Simulation summary

gaseous InMe2(StBu), name: (tert-butanethiolato)dimethylindium
functional: G0W0@ωB97X-D3(BJ)//ωB97X-D3(BJ)
remark: not checked against measurements
binding energy of occupied level 2 (counted from the highest, with levels of like energy grouped): 9.1 eV
binding energy of occupied level 3 (counted from the highest, with levels of like energy grouped): 9.5 eV
binding energy of occupied level 4 (counted from the highest, with levels of like energy grouped): 10.9 eV
binding energy of occupied level 5 (counted from the highest, with levels of like energy grouped): 12.0 eV
binding energy of occupied level 6 (counted from the highest, with levels of like energy grouped): 12.8 eV
binding energy of occupied level 7 (counted from the highest, with levels of like energy grouped): 13.1 eV

HfO2/SiO2 on s-Si0.5Ge0.5(001) (pseudomorphic to Si), Si atom (bonded to 2 O at 1.64 to 1.66 Å, 1 Si at 2.31 Å and 1 Ge at 2.33 Å; bonded to the added O; 0.8 Å into the Si0.5Ge0.5 from the Si0.5Ge0.5/SiO2 interface at the channel's upper face) at a Si dangling bond (backed by one Ge, one O and one Si) with added OH (charge 0; 0.2 Å into the amorphous SiO2 from the Si0.5Ge0.5/SiO2 interface at the channel's upper face) in a stack
functional: HSE06 ΔSCF
remark: atoms' shifts narrowly missed their lab check; one small model of the interface; the alloy is an ordered stand-in; the frozen core made Si's shifts 12% too large in test molecules
core-level Si 2p binding-energy shift (relative to the mean line inside the Si0.5Ge0.5 without the defect): 1.44 eV

AlN(10-10) surface with each top-layer Al capped by one NH2 and each top-layer N by one H, band of the twist of NH2 bonded to Al and Hf (mixed with the bend of NH bonded to three Al; one mode per cell) at the reacting site after the step N-H* + N-Hf(NH2)3* → (N)2Hf(NH2)2* + NH3 (earlier: HfCl4 binds at N-H and loses Cl as HCl, then NH3 replaces the grafted group's Cl with NH2, releasing HCl (three times)), A_cell = 0.9 nm²
functional: rev-vdW-DF2
remark: not checked against measurements; the product may have lower forms
infrared intensity (per cell, field normal to the surface): 0.1 km/mol

zinc-blende cadmium(II) telluride, Pb_Cd
functional: r2SCAN+rVV10 with HSE06 band edges
remark: a further charge may be stable
lowest stable charge: 0.00 e